Calculated properties

CaAu₆Si₂ [P4/mmm] / DFT (r2SCAN) / single-crystal elastic constant C11: 157 GPa / single-crystal elastic constant C12: 74.6 GPa / single-crystal elastic constant C13: 116 GPa / single-crystal elastic constant C33: 153 GPa / single-crystal elastic constant C44: 40.2 GPa / single-crystal elastic constant C66: 6.5 GPa
MgAu₅ [C2/m] / DFT (r2SCAN) / single-crystal elastic constant C11: 178 GPa / single-crystal elastic constant C12: 125 GPa / single-crystal elastic constant C13: 110 GPa / single-crystal elastic constant C22: 168 GPa / single-crystal elastic constant C23: 112 GPa / single-crystal elastic constant C33: 178 GPa
V₂Fe₃Ni₃ [Pmmm] / DFT (r2SCAN) / single-crystal elastic constant C44: 144 GPa / single-crystal elastic constant C55: 158 GPa / single-crystal elastic constant C66: 152 GPa
Ca2PdIn [P4/mmm] / DFT (r2SCAN) / single-crystal elastic constant C11: 74.5 GPa / single-crystal elastic constant C12: 27.9 GPa / single-crystal elastic constant C13: 41.3 GPa / single-crystal elastic constant C33: 54.5 GPa / single-crystal elastic constant C44: 27.8 GPa / single-crystal elastic constant C66: 32.4 GPa
YGeSi [Cmcm] / DFT (r2SCAN) / single-crystal elastic constant C11: 140 GPa / single-crystal elastic constant C12: 63.8 GPa / single-crystal elastic constant C13: 53.8 GPa / single-crystal elastic constant C22: 105 GPa / single-crystal elastic constant C23: 47.6 GPa / single-crystal elastic constant C33: 184 GPa
Ni₃AsS [Pmc2₁] / DFT (r2SCAN) (remark: elastically unstable) / single-crystal elastic constant C44: 33.2 GPa / single-crystal elastic constant C55: 8.9 GPa / single-crystal elastic constant C66: -16.5 GPa
Ti₃Ru₂Pd [P4/mmm] / DFT (r2SCAN) / single-crystal elastic constant C11: 338 GPa / single-crystal elastic constant C12: 117 GPa / single-crystal elastic constant C13: 179 GPa / single-crystal elastic constant C33: 218 GPa / single-crystal elastic constant C44: 77.5 GPa / single-crystal elastic constant C66: 70.3 GPa
C₆H₆N₄O₂ [P1̄] / r²SCAN+rVV10 / single-crystal elastic constant C44: 14.1 GPa / single-crystal elastic constant C55: 23.2 GPa / single-crystal elastic constant C66: 11.7 GPa / single-crystal elastic constant C14: 7.7 GPa / single-crystal elastic constant C15: 16.9 GPa / single-crystal elastic constant C16: 6.5 GPa
RbZn₂(HPO₄)(PO₄) [P1̄] / DFT (r2SCAN) / single-crystal elastic constant C11: 66.2 GPa / single-crystal elastic constant C12: 28.5 GPa / single-crystal elastic constant C13: 32.1 GPa / single-crystal elastic constant C22: 65.9 GPa / single-crystal elastic constant C23: 33.9 GPa / single-crystal elastic constant C33: 69.3 GPa
La2PdZn [P21/m] / DFT (r2SCAN) / single-crystal elastic constant C11: 60.5 GPa / single-crystal elastic constant C12: 45.2 GPa / single-crystal elastic constant C13: 49.7 GPa / single-crystal elastic constant C22: 73.3 GPa / single-crystal elastic constant C23: 39.6 GPa / single-crystal elastic constant C33: 54.2 GPa
C₁₂H₄₀As₂Mn₃N₈S₈ [P1̄] / r²SCAN+rVV10 / single-crystal elastic constant C44: 6.0 GPa / single-crystal elastic constant C55: 8.6 GPa / single-crystal elastic constant C66: 7.0 GPa / single-crystal elastic constant C14: 3.1 GPa / single-crystal elastic constant C15: 1.5 GPa / single-crystal elastic constant C16: 0.4 GPa
CaNTe [P2₁/c] / r²SCAN+rVV10 / single-crystal elastic constant C44: 31.1 GPa / single-crystal elastic constant C55: 11.8 GPa / single-crystal elastic constant C66: 7.5 GPa / single-crystal elastic constant C15: 1.0 GPa / single-crystal elastic constant C25: -5.3 GPa / single-crystal elastic constant C35: -8.7 GPa
AgMgPt₂O₆ [Cmmm] / DFT (r2SCAN) / single-crystal elastic constant C44: 2.9 GPa / single-crystal elastic constant C55: 61.1 GPa / single-crystal elastic constant C66: 75.2 GPa
Yb2InGe2 [P4/mbm] / DFT (r2SCAN) / single-crystal elastic constant C11: 99.0 GPa / single-crystal elastic constant C12: 43.9 GPa / single-crystal elastic constant C13: 42.3 GPa / single-crystal elastic constant C33: 103 GPa / single-crystal elastic constant C44: 56.1 GPa / single-crystal elastic constant C66: 46.5 GPa
perovskite sodium zinc fluoride / DFT (r2SCAN) / single-crystal elastic constant C11: 143 GPa / single-crystal elastic constant C12: 54.1 GPa / single-crystal elastic constant C13: 63.3 GPa / single-crystal elastic constant C22: 130 GPa / single-crystal elastic constant C23: 48.0 GPa / single-crystal elastic constant C33: 113 GPa
Mg₈PdZn₂ [C2/m] / DFT (r2SCAN) / single-crystal elastic constant C11: 86.7 GPa / single-crystal elastic constant C12: 20.1 GPa / single-crystal elastic constant C13: 28.7 GPa / single-crystal elastic constant C22: 102 GPa / single-crystal elastic constant C23: 36.1 GPa / single-crystal elastic constant C33: 99.4 GPa
Ho2Al3Si2 [C2/m] / DFT (r2SCAN) / single-crystal elastic constant C11: 201 GPa / single-crystal elastic constant C12: 54.2 GPa / single-crystal elastic constant C13: 31.6 GPa / single-crystal elastic constant C22: 177 GPa / single-crystal elastic constant C23: 67.0 GPa / single-crystal elastic constant C33: 176 GPa
Na2AgInF6 [R3] / DFT (r2SCAN) / single-crystal elastic constant C11: 74.3 GPa / single-crystal elastic constant C12: 47.0 GPa / single-crystal elastic constant C13: 35.8 GPa / single-crystal elastic constant C33: 52.9 GPa / single-crystal elastic constant C44: 14.4 GPa / single-crystal elastic constant C14: 0.7 GPa
MgRhIrGa [F4̄3m] / DFT (r2SCAN) / single-crystal elastic constant C11: 310 GPa / single-crystal elastic constant C12: 133 GPa / single-crystal elastic constant C44: 110 GPa
V₄CSe₅ [C2/m] / DFT (r2SCAN) / single-crystal elastic constant C46: -4.4 GPa
CaIrGaAl [C2/m] / DFT (r2SCAN) / single-crystal elastic constant C44: 65.3 GPa / single-crystal elastic constant C55: 36.1 GPa / single-crystal elastic constant C66: 29.6 GPa / single-crystal elastic constant C15: -1.5 GPa / single-crystal elastic constant C25: 5.9 GPa / single-crystal elastic constant C35: 0.1 GPa
TiCu2P [I41/amd] / DFT (r2SCAN) / single-crystal elastic constant C11: 247 GPa / single-crystal elastic constant C12: 144 GPa / single-crystal elastic constant C13: 115 GPa / single-crystal elastic constant C33: 265 GPa / single-crystal elastic constant C44: 67.4 GPa / single-crystal elastic constant C66: 129 GPa
Hf₂CrFe₃ [R3̄m] / DFT (r2SCAN) / single-crystal elastic constant C11: 274 GPa / single-crystal elastic constant C12: 96.5 GPa / single-crystal elastic constant C13: 83.2 GPa / single-crystal elastic constant C33: 235 GPa / single-crystal elastic constant C44: 67.0 GPa / single-crystal elastic constant C14: 5.7 GPa
CaAl₂SiO₆ [P1] / DFT (r2SCAN) / single-crystal elastic constant C11: 270 GPa / single-crystal elastic constant C12: 80.0 GPa / single-crystal elastic constant C13: 83.6 GPa / single-crystal elastic constant C22: 258 GPa / single-crystal elastic constant C23: 104 GPa / single-crystal elastic constant C33: 280 GPa